Formula & Symmetry & Theory & Remark & Formation energy [eV/atom] \\
\hline
Mn3SnC & R-3m & PBE & - & -0.08 \\
tetragonal Zr₂YKO₆ & No. 123 & MACE-MPA-0 (machine-learned potential) & - & -3.17 \\
trigonal Ge₂SbGaTe₅ & No. 156 & LDA & - & -0.11 \\
rhombohedral VIrO₃ & No. 161 & SCAN & not the ground state; doubtful: it includes the strain energy of another functional's geometry & -1.64 \\
orthorhombic Ti₂SrBaO₆ & No. 25 & MACE-MPA-0+D3(BJ) (machine-learned potential) & - & -3.35 \\
CaMnSSe & Cm & AM05 & doubtful: it includes the strain energy of another functional's geometry & -1.13 \\
Fe3Pt & P-4m2 & SevenNet-l3i5 (machine-learned potential) & doubtful & -0.15 \\
cubic BiFeCaSrO₆ & No. 216 & PBEsol & - & -1.83 \\
BiIn3Se2Te4 & Imm2 & PET-OMAD-S (machine-learned potential) & - & -0.19 \\
orthorhombic HfPbS₃ & No. 62 & PBE & - & -1.16 \\
hexagonal MnCrY₂O₆ & No. 187 & LDA & doubtful: it includes the strain energy of another functional's geometry & -3.08 \\
triclinic ZnGe₂O₅ & No. 2 & PBEsol & - & -1.67 \\
monoclinic Hf₃CN₂ & No. 11 & PET-OMAD-S (machine-learned potential) & - & -1.70 \\
rhombohedral TiZrMg₂S₆ & No. 146 & r2SCAN & doubtful: it includes the strain energy of another functional's geometry & -1.63 \\
hexagonal WMo₃S₈ & No. 187 & PBE+D3(BJ) & - & -0.99 \\
Hg2Mg5S6Te & R3m & PET-OMat-S (machine-learned potential) & - & -0.94 \\